Computed values

Formula  Space group  Case  Method  Remark  Result
a-BN with sp² hybridization  -  one Ne atom, at one cell's lowest site, centred 3.02 Å from the nearest atom of the undisturbed glass, closest contact Ne to B 3.03 Å  r2SCAN+rVV10  not checked against measurements; the glass is a bond-switching model  E(host + dissolved gas) − E(host) − E(free gas) -0.18 eV; E_sol(with ZPE) − E_sol(without ZPE) 0.01 eV
amorphous Al2O3 network  -  one He atom, at one cell's lowest site, centred 2.59 Å from the nearest atom of the undisturbed glass, closest contact He to O 2.63 Å  r2SCAN+rVV10  not checked against measurements; a learned potential made the glass  E(host + dissolved gas) − E(host) − E(free gas) 0.05 eV; E_sol(with ZPE) − E_sol(without ZPE) 0.04 eV
Nb2N  P-31m  Si replacing Nb (Si(Nb)), rich limits set by the pure elements or spontaneous vacancies, ignoring other compounds  optB86b-vdW on r2SCAN geometries  not checked against measurements  solution energy of Si under Nb-rich conditions, relative to bulk Si 2.64 eV; solution energy of Si under N-rich conditions, relative to bulk Si 1.06 eV
NiSi  Pnma  interstitial F atom (F(i)), most stable site, F next to 1 Si and 2 Ni, host Si displaced off the lattice sites, F taken from F2 gas  r2SCAN  not checked against measurements  solution energy without ZPE correction 0.55 eV; E_sol (with ZPE) 0.58 eV
RhAl  Pm-3m  interstitial N atom (N(i)), most stable site, N next to 2 Rh and 4 Al, N taken from NH3 with release of H2  r2SCAN  not checked against measurements  solution energy without ZPE correction 3.95 eV; E_sol (with ZPE) 3.53 eV
Ni3Si  Pm-3m  interstitial F, most stable site, F next to 1 Si and 3 Ni, F taken from HF with release of H2  RPBE on rescaled r2SCAN geometries  not checked against measurements  solution energy without ZPE correction 4.60 eV; solution energy including r2SCAN zero-point energy 4.57 eV
Ti2AlC  P63/mmc  interstitial B, most stable site, B next to 3 Al, B taken from B2H6 with release of H2  PBEsol on rescaled r2SCAN geometries  not checked against measurements  solution energy without ZPE correction 0.34 eV; solution energy including r2SCAN zero-point energy -0.02 eV
TiAl3  I4/mmm  Mo replacing Al (Mo(Al)), the lowest of the inequivalent sites  r2SCAN  not checked against measurements  solution energy of Mo relative to bulk Mo and bulk Al 0.92 eV
amorphous Ti38B25N37 with one added W atom  -  relaxed from the largest voids, mean over sites  r2SCAN  not checked against measurements; a learned potential made the glass; the glass settled further at some sites  dissolution energy relative to bulk W 0.90 eV
NiAl  Pm-3m  Ru on Ni's site  RPBE on r2SCAN geometries  not checked against measurements  solution energy of Ru relative to bulk Ru and bulk Ni 0.00 eV
amorphous W2N with one added Be atom  -  relaxed from the largest voids, mean over sites  RPBE on r2SCAN geometries  not checked against measurements; a learned potential made the glass; the glass settled further at some sites  dissolution energy relative to bulk Be -0.30 eV
Ta2C  P-3m1  Ru replacing Ta (Ru(Ta)), rich limits set by the pure elements or spontaneous vacancies, ignoring other compounds  r2SCAN  not checked against measurements  solution energy of Ru under Ta-rich conditions, relative to bulk Ru 1.86 eV; solution energy of Ru under C-rich conditions, relative to bulk Ru 0.76 eV
RuAl  Pm-3m  Ar trapped at a vacancy of Ru, Ar next to 8 Al and 6 Ru, including the vacancy's formation, Ar taken from Ar gas, removed Ru referred to the pure element  PBEsol on rescaled r2SCAN geometries  not checked against measurements  solution energy without ZPE correction 7.13 eV; solution energy including r2SCAN zero-point energy 7.16 eV
Ti2N  P42/mnm  Mo replacing Ti (Mo(Ti)), rich limits set by the pure elements or spontaneous vacancies, ignoring other compounds  PBEsol on r2SCAN geometries  not checked against measurements  solution energy of Mo under Ti-rich conditions, relative to bulk Mo 1.25 eV; solution energy of Mo under N-rich conditions, relative to bulk Mo -0.96 eV
Ti3SiC2  P63/mmc  Al replacing C (Al(C))  optB86b-vdW on r2SCAN geometries  not checked against measurements  solution energy of Al relative to bulk Al and diamond 5.50 eV
amorphous Si28B24N54C8H10 cell representing SiBCN with 8 at.% H  -  one Kr atom, at one cell's lowest site, centred 2.92 Å from the nearest atom of the undisturbed glass, closest contact Kr to H 2.93 Å  PBE0-D3(BJ) on r2SCAN+rVV10 geometries  not checked against measurements; the glass is a bond-switching model  E(host + dissolved gas) − E(host) − E(free gas) -0.42 eV
an extra Al atom in borosilicate glass with four B to 15 Si  -  charge +1, Fermi level at mid-gap, mean over cells' lowest sites  r2SCAN+rVV10 on r2SCAN geometries  not checked against measurements; the glass is a bond-switching model  dissolution energy relative to bulk Al 1.19 eV; solution energy relative to a free Al atom -2.55 eV
amorphous HfO2 network  -  one Ne atom, at one cell's lowest site, centred 2.29 Å from the nearest atom of the undisturbed glass, closest contact Ne to O 2.43 Å  r2SCAN on r2SCAN+rVV10 geometries  not checked against measurements; a learned potential made the glass  E(host + dissolved gas) − E(host) − E(free gas) 0.47 eV
Pd2Si  P-62m  F trapped at a vacancy of Si, the lowest of the inequivalent Si sites, F next to 1 Si, host Si displaced off the lattice sites, including the vacancy's formation, F taken from HF with release of H2, removed Si referred to the pure element  PBEsol on rescaled r2SCAN geometries  not checked against measurements  solution energy without ZPE correction 4.21 eV; solution energy including r2SCAN zero-point energy 4.14 eV
CuAl2  I4/mcm  S trapped at a vacancy of Cu, S next to 5 Al and 1 Cu, one Al atom moved from its own site to a site of Cu, including the vacancy's formation, S taken from S2 gas, removed Cu referred to the pure element  PBEsol on rescaled r2SCAN geometries  not checked against measurements  solution energy without ZPE correction 0.22 eV; solution energy including r2SCAN zero-point energy 0.25 eV
amorphous ZrO2 network  -  one H2 molecule, at one cell's lowest site, centred 2.39 Å from the nearest atom of the undisturbed glass, closest contact H to O 2.18 Å  rev-vdW-DF2 on r2SCAN+rVV10 geometries  not checked against measurements; a learned potential made the glass; for the intact gas, which may also react with the glass  E(host + dissolved gas) − E(host) − E(free gas) 0.11 eV
amorphous LaAlO3 with one added Cu atom  -  charge -1, Fermi level at mid-gap, mean over cells' lowest sites  DD-PBE0 on r2SCAN geometries  not checked against measurements; a learned potential made the glass  solution energy relative to a free Cu atom 0.52 eV
an extra Ir atom in amorphous Si3N4  -  charge 0, mean over cells' lowest sites  HSE06 on r2SCAN geometries  not checked against measurements; a learned potential made the glass; the guest binds to a flaw of the glass in some cells; the glass settled further in some cells  solution energy relative to a free Ir atom -4.29 eV
amorphous Si4O5N2 network  -  one H2O molecule, at one cell's lowest site, centred 2.26 Å from the nearest atom of the undisturbed glass, closest contact H to O 2.05 Å  PBE0-D3(BJ) on r2SCAN+rVV10 geometries  not checked against measurements; a learned potential made the glass; for the intact gas, which may also react with the glass  E(host + dissolved gas) − E(host) − E(free gas) -0.67 eV